DFT results

[r2SCAN+rVV10] (2×1)-reconstructed Si(100) surface with each dimer atom capped by a single H, band of the rock of CH3 bonded to C (mixed with the C-C stretch of CH3 bonded to C; rock of CH3 bonded to N; the 2nd highest in wavenumber of 4 such; 4 modes per cell) at the reacting site after the step Si-H* + Hf(NEtMe)4 → Si-Hf(NEtMe)3* + HNEtMe, 1.2 nm² per periodic cell (remark: the product may have lower forms): harmonic wavenumber (intensity-weighted mean) = 1078 cm-1
[PBEsol at r2SCAN's lattice] monoclinic ZrO₂, H–Hf defect pair (Hᵢ–Hf_Zr), charge +1, C1 symmetry, local vibrational mode: the 2nd highest of 2, a bend or wag of H across its bond to O: harmonic wavenumber = 908 cm-1
[RPBE at r2SCAN's lattice] alpha-quartz SiO₂ (P3₂21), H–As defect pair (Hᵢ–As_Si), charge 0, C1 symmetry, local vibrational mode: the highest of 4, mainly a stretch of O-H: harmonic wavenumber = 3480 cm-1
[rev-vdW-DF2] hydroxyl-terminated monoclinic HfO₂(1̄11) with 2.3 terminal and 2.3 bridged OH per nm², band of the Zn-C stretch of CH2 bonded to C and Zn (one mode per cell) at the reacting site after the step O-H* + ZnEt2 → O-ZnEt* + C2H6, 1.3 nm² per periodic cell (remark: such values missed their lab check in r2SCAN+rVV10; the product may have lower forms): harmonic wavenumber = 531 cm-1
[r2SCAN+rVV10] otherwise H-passivated Ge(001)-(2×1) surface, band of the bend of GeH bonded to two Ge (the lower in wavenumber of 2 such; one mode per cell) at the reacting site after the step GeH3* → GeH* + H2(g) (at the two atoms of one dimer (Ge-GeH3 and Ge-H)), 2.6 nm² per periodic cell (remark: the product may have lower forms): harmonic wavenumber = 474 cm-1, harmonic wavenumber with D in place of H = 338 cm-1
[r2SCAN+rVV10] β-Si3N4(0001) with 6.0 NH2 and 6.0 NH per nm², band of the N-H stretch of hydrogen-bonded NH2 bonded to Mo and Si (one mode per cell) at the reacting site after the step Mo(CO)6 → Mo(CO)5* + CO, 1.5 nm² cell (remark: such values missed their lab check in r2SCAN+rVV10; the product may have lower forms): harmonic wavenumber = 3323 cm-1, harmonic wavenumber with D in place of H = 2413 cm-1
[PBEsol at r2SCAN's lattice] α-Al2O3 (R-3c), C on Al's site next to Zn on Al's site, charge 0, C1 symmetry, local vibrational mode: the highest of 3 (remark: its lab check passed, but had no case like this): harmonic wavenumber = 1462 cm-1